Computed values

1. Zr2Pd2AlBi (I-42d, No. 122): DFT (r2SCAN) density-of-states mass of conduction electrons 0.80 mₑ, effective density of states for electrons at T = 300 K 1.8e+19 cm^-3, energy separation to the next conduction band 0.00 eV, hole effective mass m$_{p}$* 1.4 mₑ, valence band DOS mass 5.0 mₑ, effective density of states for holes at T = 300 K 2.8e+20 cm^-3
2. monoclinic C$_{8}$H$_{6}$N$_{2}$O (P2$_{1}$/c): r²SCAN+rVV10 density-of-states mass of conduction electrons 6.9 mₑ, effective density of states for electrons at T = 300 K 4.5e+20 cm^-3, energy separation to the next conduction band 0.00 eV, hole effective mass m$_{p}$* 17 mₑ, valence band DOS mass 13 mₑ, effective density of states for holes at T = 300 K 1.2e+21 cm^-3
3. C10H16CoN2O4S4 (P21/c): r²SCAN+rVV10 density-of-states mass of conduction electrons 8.4 mₑ, effective density of states for electrons at T = 300 K 6.1e+20 cm^-3, spacing of the two lowest conduction bands in the spin channel of the CBM 0.00 eV, spin splitting between the conduction band edges 1.02 eV, hole effective mass m$_{p}$* 11 mₑ, valence band DOS mass 6.8 mₑ
4. rhombohedral Sn$_{2}$TeI$_{2}$ (R$\bar{3}$m): r²SCAN+rVV10 density-of-states mass of conduction electrons 0.33 mₑ, effective density of states for electrons at T = 300 K 4.8e+18 cm^-3, energy separation to the next conduction band 0.36 eV, hole effective mass m$_{p}$* 0.30 mₑ, valence band DOS mass 0.30 mₑ, effective density of states for holes at T = 300 K 4.2e+18 cm^-3
5. triclinic Cr$_{2}$NbV$_{3}$(PO$_{4}$)$_{6}$ (P1): r²SCAN+U density-of-states mass of conduction electrons 21 mₑ, effective density of states for electrons at T = 300 K 2.4e+21 cm^-3, spacing of the two lowest conduction bands in the spin channel of the CBM 0.06 eV, spin splitting between the conduction band edges 0.00 eV, hole effective mass m$_{p}$* 26 mₑ, valence band DOS mass 9.8 mₑ
6. tetragonal Rb$_{3}$Np$_{2}$O$_{5}$F$_{2}$ (I4/mmm): DFT (r2SCAN) density-of-states mass of conduction electrons 4.2 mₑ, effective density of states for electrons at T = 300 K 2.2e+20 cm^-3, spacing of the two lowest conduction bands in the spin channel of the CBM 0.00 eV, spin splitting between the conduction band edges 0.62 eV, hole effective mass m$_{p}$* 8.5 mₑ, valence band DOS mass 6.5 mₑ
7. rhombohedral YAgO$_{2}$ (R$\bar{3}$m): DFT (r2SCAN) density-of-states mass of conduction electrons 0.70 mₑ, effective density of states for electrons at T = 300 K 1.5e+19 cm^-3, energy separation to the next conduction band 3.14 eV, hole effective mass m$_{p}$* 1.6 mₑ, valence band DOS mass 9.0 mₑ, effective density of states for holes at T = 300 K 6.7e+20 cm^-3
8. monoclinic NaCuCrCl$_{6}$ (C2): r²SCAN+U density-of-states mass of conduction electrons 17 mₑ, effective density of states for electrons at T = 300 K 1.8e+21 cm^-3, spacing of the two lowest conduction bands in the spin channel of the CBM 1.29 eV, hole effective mass m$_{p}$* 4.4 mₑ, valence band DOS mass 8.1 mₑ, effective density of states for holes at T = 300 K 5.8e+20 cm^-3